- ordered Zn<sub>0.5</sub>Cd<sub>0.5</sub>S<sub>0.5</sub>Se<sub>0.5</sub> (Cm), at 1 GPa: r2SCAN meta-GGA (remark: without LO-TO splitting) top zone-centre optical mode 304 cm-1
- Ba<sub>2</sub>TiSnSe<sub>6</sub> (Fm-3m): HSE06 hybrid DFT enthalpy of formation -1.2 eV atom⁻¹
- CsVN2 (Fd-3m): rev-vdW-DF2 V/N 18 Å³ per atom
- Hf<sub>2</sub>CS (R3m): OFR2 enthalpy of formation -1.5 eV atom⁻¹
- TiNbGaC (P6<sub>3</sub>mc): r2SCAN+SOC enthalpy of formation -0.8 eV atom⁻¹
- Zr2VFe3 (R-3m), at 16 GPa: r2SCAN meta-GGA (remark: doubtful) DOS near E<sub>F</sub> (about ±0.2 eV) 0.719 states/eV per atom, spin polarization near E<sub>F</sub> 19.59 %, largest local magnetic moment (spin contribution) 1.992 Bohr magnetons
- 3R-TaSe<sub>2</sub>, +3% shear strain between [1-100] and [11-20]: HSEsol DOS near E<sub>F</sub> (about ±0.2 eV) 0.630 states/eV per atom, mean Fermi speed 3.366 10⁵ m/s
- CaLaCoCu (Amm2): r2SCAN meta-GGA V/N 23 Å³ per atom
- FeIr4 (R-3m): HSE06 hybrid DFT DOS near E<sub>F</sub> (about ±0.2 eV) 0.620 states/eV per atom, spin polarization near E<sub>F</sub> -4.49 %, largest local magnetic moment (spin contribution) 3.449 Bohr magnetons
- Sr<sub>3</sub>CuAg<sub>2</sub>As<sub>3</sub> (R32): DFT (PBEsol) V/N 24 Å³ per atom
- Zr<sub>6</sub>Ga<sub>2</sub>Al (P-62m): DFT-LDA enthalpy of formation -0.4 eV atom⁻¹
- Hg<sub>3</sub>Se<sub>2</sub>Te (C2): DFT (PBEsol) transverse acoustic velocity v<sub>T</sub> in polycrystalline form 1.253 km/s, elastic Debye temperature θ<sub>D</sub> 138.6 K
- LuCoIrGe2 (I-4m2), +1.5% (001) biaxial strain, out-of-plane dimension fixed: r2SCAN meta-GGA mean nearest-neighbour (NN) spacing 2.549 Å, shortest Co–neighbor distance in the first coordination shell 2.405 Å, longest Co–neighbour distance in the first coordination sphere 2.405 Å
- orthorhombic SrZrO<sub>3</sub> (Pnma), +6.75% shear strain between [010] and [100]: optB88-vdW calculated band-gap energy 3.6 eV
- RbKMgH<sub>4</sub> (I4mm): r2SCAN meta-GGA static dielectric constant 7
- AlGeTe3 (P-31m): r2SCAN+rVV10 min. optical phonon freq. at Γ (imag. as negative) 61.40 cm-1